Computed values

HSE06 on r2SCAN geometries run on single interstitial Co atom in a-HfSiO₄, average of the lowest-energy sites of the cells (remark: not checked against measurements; a learned potential made the glass; an electronic state is unsure; this method may prefer other sites) finished: (1+/1-) defect level above the top of the valence band = 4.72 eV
rev-vdW-DF2 run on yttrium adatom on free-standing single-layer 1T-SnS₂ (remark: a shallow level, mostly set by the cell's size; depends on the cell's size; such values missed their lab check) finished: (1+/0) defect level above the top of the valence band = 1.12 eV, donor ionization energy (1+/0) = 0.37 eV, (+1/0) transition level referenced to vacuum = -5.83 eV
r2SCAN with HSE06 band edges run on C-type yttrium oxide, point defect Hᵢ (remark: a lower state may be missing; the host's gap may be too narrow) finished: (1+/1-) defect level above the top of the valence band = 3.38 eV, (1+/1-) defect level below the bottom of the conduction band = 2.28 eV
HSE06 hybrid DFT run on beta-Ga2O3 (C2/m), Li on Ga's site, on the Ga site with 4 O neighbours at a mean 1.84 Å, net spin 3 μB at charge +1 and 2 μB at charge 0, in a metastable form at charge 0 (remark: the spin is unsure) finished: (1+/0) defect level above the top of the valence band = 1.10 eV, donor ionization energy (1+/0) = 3.11 eV
r2SCAN with HSE06 band edges run on silicon carbodiimide nitride (Aea2), point defect Cl(N), at the 8b Wyckoff position with 1 C nearest neighbours, average distance 1.21 Å (remark: the host's gap may be too narrow) finished: (2+/0) defect level above the top of the valence band = 0.46 eV, (2+/0) defect level below the bottom of the conduction band = 5.31 eV
r2SCAN with HSE06 band edges run on zinc-blende GaAs (F-43m), Bi on Ga's site (remark: spin-orbit coupling matters here, and is left out) finished: (1+/0) defect level above the top of the valence band = 0.77 eV, donor ionization energy (1+/0) = 0.58 eV
HSE06 + a hydrogenic model with r2SCAN's band mass run on alpha-tin monoxide, point defect K(Sn) (remark: an unsure finite-size correction; this method missed its lab check) finished: acceptor ionization energy (0/1-) = 0.11 eV, (0/1-) defect level below the bottom of the conduction band = 0.23 eV
HSE06 hybrid DFT run on C (Fd-3m), F on C's site, net spin 1 μB at charge 0 and 2 μB at charge -1 (remark: may be a broken-symmetry spin state) finished: acceptor ionization energy (0/1-) = 3.49 eV, (0/1-) defect level below the bottom of the conduction band = 1.81 eV
r2SCAN+rVV10 with HSE06 band edges run on tungstenite (tungsten disulfide) (P6₃/mmc), point defect Ca(W) finished: acceptor ionization energy (0/1-) = 0.27 eV, (0/1-) defect level below the bottom of the conduction band = 1.31 eV, (1-/2-) defect level above the top of the valence band = 0.83 eV, (1-/2-) defect level below the bottom of the conduction band = 0.75 eV
r2SCAN meta-GGA run on α-gallium nitride, point defect V(N), total magnetization (μB): 0 for q = +3, 1 for q = +2 (remark: one charge is never the lowest (negative U); one charge would lose its carrier to a band; this method missed its lab check) finished: (3+/2+) defect level above the top of the valence band = -0.10 eV, (3+/2+) defect level below the bottom of the conduction band = 2.47 eV
dielectric-dependent range-separated hybrid r2SCAN run on free-standing 2H-MoS₂ monolayer containing P_S next to V_S in the opposite S sublayer (remark: such values missed their lab check) finished: (1+/0) defect level above the top of the valence band = 0.46 eV, donor ionization energy (1+/0) = 2.29 eV, (+1/0) transition level referenced to vacuum = -6.20 eV, acceptor ionization energy (0/1-) = 1.42 eV, (0/1-) defect level below the bottom of the conduction band = 1.33 eV, (0/-1) transition level referenced to vacuum = -5.24 eV
r2SCAN meta-GGA run on N_O defect in a-In-Ga-Zn-O with a cation ratio of In:Ga:Zn = 3:2:1, O site, first coordination shell in the undefected structure: 2 Ga (1.86, 1.95 Å) + 1 In (2.15 Å) (remark: a learned potential made the glass; not checked against measurements, and a related check on crystals missed; one site in one model) finished: (1+/1-) defect level above the top of the valence band = 0.98 eV
r2SCAN+rVV10 run on Au adatom on the Se side of free-standing monolayer Janus 2H-MoSSe (remark: such values missed their lab check) finished: (1+/0) defect level above the top of the valence band = 0.08 eV, donor ionization energy (1+/0) = 1.59 eV, (+1/0) transition level referenced to vacuum = -5.80 eV, acceptor ionization energy (0/1-) = 1.39 eV, (0/1-) defect level below the bottom of the conduction band = 0.28 eV, (0/-1) transition level referenced to vacuum = -4.49 eV
r2SCAN with HSE06 band edges run on 4H-silicon carbide, point defect Alᵢ (remark: a lower state may be missing; an unsure finite-size correction; the host's gap may be too narrow) finished: (3+/1+) defect level above the top of the valence band = 2.37 eV, (3+/1+) defect level below the bottom of the conduction band = 0.77 eV
r2SCAN with HSE06 band edges + a polaron self-interaction correction run on B-tantalum pentoxide (C2/c), point defect Pb(Ta) (remark: spin-orbit coupling matters here, and is left out; a charge may not be stable; the host's gap is unsure; the carriers probably lie mostly on the host's atoms; this method missed its lab check) finished: acceptor ionization energy (0/1-) = 0.96 eV, (0/1-) defect level below the bottom of the conduction band = 3.78 eV
DD-RSH-CAM run on MgAl2O4 spinel (Fd-3m), C on Mg's site (remark: the host's gap may be too wide) finished: (2+/0) defect level above the top of the valence band = 6.11 eV, (2+/0) defect level below the bottom of the conduction band = 3.12 eV, acceptor ionization energy (0/1-) = 6.68 eV, (0/1-) defect level below the bottom of the conduction band = 2.55 eV, (1-/2-) defect level above the top of the valence band = 7.11 eV, (1-/2-) defect level below the bottom of the conduction band = 2.13 eV
DD-r2SCAN run on monoclinic hafnium oxide (P2₁/c), point defect Irᵢ, total magnetization (μB): 2 for q = +5, 1 for q = +4 (remark: an unsure charge correction; the host itself traps this carrier about as well) finished: (5+/4+) defect level above the top of the valence band = 0.40 eV, (5+/4+) defect level below the bottom of the conduction band = 6.18 eV
DD-PBE0 on r2SCAN geometries run on single Mo impurity atom in glassy SiOₓ with x = 1.5, average of the lowest-energy sites of the cells (remark: not checked against measurements; the glass is a bond-switching model; this method may prefer other sites) finished: (2+/1+) defect level above the top of the valence band = 1.18 eV, (1+/0) defect level above the top of the valence band = 2.15 eV
HSE06 hybrid DFT run on single CH-for-Se substitution in freestanding 1L InSe (remark: such values missed their lab check) finished: (1+/0) defect level above the top of the valence band = 0.54 eV, donor ionization energy (1+/0) = 1.72 eV, (+1/0) transition level referenced to vacuum = -5.89 eV, acceptor ionization energy (0/1-) = 0.76 eV, (0/1-) defect level below the bottom of the conduction band = 1.51 eV, (0/-1) transition level referenced to vacuum = -5.68 eV
r2SCAN meta-GGA run on N dopant at the O site of amorphous In-Zn-O with cation ratio In:Zn = 2:1, in place of an O atom that was bonded to two Zn (1.94, 2.03 Å) and two In (2.19, 2.20 Å) (remark: a learned potential made the glass; not checked against measurements, and a related check on crystals missed; one site in one model; in a larger cell the conduction band may take its electrons) finished: (1+/1-) defect level above the top of the valence band = 0.54 eV
DD-RSH-CAM run on Al₇BN₈ (Cm), point defect Pᵢ, ordered phase of the alloy (remark: a lower state may be missing; this method missed its lab check) finished: (3+/1+) defect level above the top of the valence band = 3.26 eV, (3+/1+) defect level below the bottom of the conduction band = 2.65 eV, (1-/3-) defect level above the top of the valence band = 4.67 eV, (1-/3-) defect level below the bottom of the conduction band = 1.24 eV
dielectric-dependent range-separated hybrid r2SCAN run on Mo-substitutional Zr in freestanding ML 2H-MoTe₂ (remark: such values missed their lab check) finished: (1-/2-) defect level above the top of the valence band = 1.45 eV, (1-/2-) defect level below the bottom of the conduction band = 0.45 eV, (-1/-2) transition level referenced to vacuum = -3.94 eV
HSE06 hybrid DFT run on W_N(inner) in freestanding 1L WSi₂N₄ (remark: such values missed their lab check) finished: (1-/2-) defect level above the top of the valence band = 3.00 eV, (1-/2-) defect level below the bottom of the conduction band = -0.36 eV, (-1/-2) transition level referenced to vacuum = -2.49 eV
HSE06 hybrid DFT run on indium gallium zinc oxide (R3m), point defect Li(In) (remark: the host's gap may be too narrow) finished: (2+/1+) defect level above the top of the valence band = 0.76 eV, (2+/1+) defect level below the bottom of the conduction band = 2.29 eV, (1-/2-) defect level above the top of the valence band = 1.16 eV, (1-/2-) defect level below the bottom of the conduction band = 1.90 eV
r2SCAN meta-GGA run on α-quartz SiO2 (P3221), interstitial O, net spin 0 μB at charge 0 and 1 μB at charge -1 (remark: this method missed its lab check) finished: acceptor ionization energy (0/1-) = 3.09 eV, (0/1-) defect level below the bottom of the conduction band = 3.51 eV
HISS run on monoclinic zirconia (P2₁/c), point defect Cr(Zr), total magnetization (μB): 2 for q = 0, 3 for q = -1 (remark: this method missed its lab check) finished: acceptor ionization energy (0/1-) = 1.66 eV, (0/1-) defect level below the bottom of the conduction band = 4.48 eV
DD-RSH-CAM run on cubic ceria, point defect Cuᵢ (remark: a lower state may be missing; less sure for a partly filled d or f shell; r2SCAN misplaces the host's 4f levels; this method missed its lab check) finished: (2+/1+) defect level above the top of the valence band = 2.62 eV, (2+/1+) defect level below the bottom of the conduction band = 2.52 eV
HSE06 hybrid DFT run on sapphire (alumina), point defect Pt(Al) (remark: spin-orbit coupling matters here, and is left out; less sure for a partly filled d or f shell; a charge may not be stable; the carriers may be the host's own; the host's gap may be too narrow) finished: (2+/1+) defect level above the top of the valence band = 0.10 eV, (2+/1+) defect level below the bottom of the conduction band = 8.01 eV
HSE06 hybrid DFT run on beta-Si3N4 (P63/m), Au on Si's site, net spin 0 μB at charge -1 and 1 μB at charge -2, in a metastable form at charge -1 finished: (1-/2-) defect level above the top of the valence band = 2.14 eV, (1-/2-) defect level below the bottom of the conduction band = 3.62 eV
HSE06 hybrid DFT run on cubic perovskite strontium titanate, point defect Crᵢ (remark: a lower state may be missing; less sure for a partly filled d or f shell; a charge may not be stable; the host's gap is unsure; this method missed its lab check) finished: (4+/3+) defect level above the top of the valence band = 1.41 eV, (4+/3+) defect level below the bottom of the conduction band = 1.92 eV, (3+/2+) defect level above the top of the valence band = 1.63 eV, (3+/2+) defect level below the bottom of the conduction band = 1.70 eV
HSE06 hybrid DFT run on N adatom on free-standing monolayer black phosphorus (remark: the same atoms are lower as another defect; such values missed their lab check) finished: (1+/0) defect level above the top of the valence band = 0.49 eV, donor ionization energy (1+/0) = 1.11 eV, (+1/0) transition level referenced to vacuum = -4.97 eV, acceptor ionization energy (0/1-) = 0.92 eV, (0/1-) defect level below the bottom of the conduction band = 0.68 eV, (0/-1) transition level referenced to vacuum = -4.54 eV
DD-PBE0 on r2SCAN geometries run on extra Ca atom in organosilicate glass (SiCOH) with CH₂ as a quarter of its bridges, average of the lowest-energy sites of the cells (remark: not checked against measurements; the glass is a bond-switching model) finished: (2+/0) defect level above the top of the valence band = 5.19 eV